IrLa2 (P-3m1) by vdW-DF -> ρλ perpendicular to the c-axis 17.29 10⁻¹⁶ Ω m², c-axis resistivity–mean free path product 18.36 10⁻¹⁶ Ω m²
LaAuAgGe2 (I-4m2) by DFT-PBEsol -> ρλ perpendicular to the c-axis 19.56 10⁻¹⁶ Ω m², c-axis resistivity–mean free path product 16.17 10⁻¹⁶ Ω m², Hill-averaged Poisson ratio 0.299, longitudinal acoustic velocity (polycrystalline average) 4.083 km/s, aggregate shear-wave velocity VS 2.185 km/s, Debye temperature from elastic constants 266.6 K
AlB2-type Ga2Ba by DFT-r2SCAN -> ρλ perpendicular to the c-axis 19.98 10⁻¹⁶ Ω m², c-axis resistivity–mean free path product 71.60 10⁻¹⁶ Ω m²
YAuP (P-6m2) by optPBE-vdW -> ρλ perpendicular to the c-axis 15.69 10⁻¹⁶ Ω m², c-axis resistivity–mean free path product 12.49 10⁻¹⁶ Ω m²
Ni2CuMo (I-4m2) by DFT-r2SCAN -> ρλ perpendicular to the c-axis 7.641 10⁻¹⁶ Ω m², c-axis resistivity–mean free path product 27.13 10⁻¹⁶ Ω m²
AgZrSi (P-6m2) by DFT-r2SCAN -> ρλ perpendicular to the c-axis 34.03 10⁻¹⁶ Ω m², c-axis resistivity–mean free path product 13.32 10⁻¹⁶ Ω m²
LaZn3Al (I4mm) by DFT-PBEsol -> ρλ perpendicular to the c-axis 13.52 10⁻¹⁶ Ω m², c-axis resistivity–mean free path product 12.45 10⁻¹⁶ Ω m², Hill-averaged Poisson ratio 0.264, longitudinal acoustic velocity (polycrystalline average) 4.680 km/s, aggregate shear-wave velocity VS 2.650 km/s, Debye temperature from elastic constants 327.6 K
AuAs (I4/mmm) by DFT-r2SCAN -> ρλ perpendicular to the c-axis 7.012 10⁻¹⁶ Ω m², c-axis resistivity–mean free path product 69.21 10⁻¹⁶ Ω m²
LaNi2Sn (R-3m) by DFT-PBEsol -> ρλ perpendicular to the c-axis 9.483 10⁻¹⁶ Ω m², c-axis resistivity–mean free path product 16.52 10⁻¹⁶ Ω m², Hill-averaged Poisson ratio 0.323, longitudinal acoustic velocity (polycrystalline average) 4.084 km/s, aggregate shear-wave velocity VS 2.090 km/s, Debye temperature from elastic constants 258.8 K
CaCu2P2 (P-3m1) by DFT-PBEsol -> ρλ perpendicular to the c-axis 8.871 10⁻¹⁶ Ω m², c-axis resistivity–mean free path product 17.84 10⁻¹⁶ Ω m², Hill-averaged Poisson ratio 0.351, longitudinal acoustic velocity (polycrystalline average) 5.316 km/s, aggregate shear-wave velocity VS 2.548 km/s, Debye temperature from elastic constants 333.0 K
Rh (R-3m) by DFT-PBEsol -> ρλ perpendicular to the c-axis 4.023 10⁻¹⁶ Ω m², c-axis resistivity–mean free path product 4.248 10⁻¹⁶ Ω m²
Al2ZnSc3 (P4/mmm) by DFT-PBEsol -> ρλ perpendicular to the c-axis 16.41 10⁻¹⁶ Ω m², c-axis resistivity–mean free path product 25.99 10⁻¹⁶ Ω m², Hill-averaged Poisson ratio 0.259, longitudinal acoustic velocity (polycrystalline average) 6.200 km/s, aggregate shear-wave velocity VS 3.536 km/s, Debye temperature from elastic constants 442.3 K
NiTi3 (P4/mmm), cell parameters taken from Zr3Ni by DFT-PBEsol -> ρλ perpendicular to the c-axis 12.30 10⁻¹⁶ Ω m², c-axis resistivity–mean free path product 12.97 10⁻¹⁶ Ω m²
ZnPd2Zr3 (P4mm) by DFT-PBEsol -> ρλ perpendicular to the c-axis 11.05 10⁻¹⁶ Ω m², c-axis resistivity–mean free path product 37.13 10⁻¹⁶ Ω m², Hill-averaged Poisson ratio 0.356, longitudinal acoustic velocity (polycrystalline average) 4.778 km/s, aggregate shear-wave velocity VS 2.261 km/s, Debye temperature from elastic constants 289.2 K
BaScNi2Si2 (P4mm) by DFT-PBEsol -> ρλ perpendicular to the c-axis 11.64 10⁻¹⁶ Ω m², c-axis resistivity–mean free path product 55.95 10⁻¹⁶ Ω m², Hill-averaged Poisson ratio 0.266, longitudinal acoustic velocity (polycrystalline average) 4.163 km/s, aggregate shear-wave velocity VS 2.350 km/s, Debye temperature from elastic constants 289.3 K
ZnZr2La (P4/mmm) by DFT-PBEsol -> ρλ perpendicular to the c-axis 15.84 10⁻¹⁶ Ω m², c-axis resistivity–mean free path product 25.79 10⁻¹⁶ Ω m²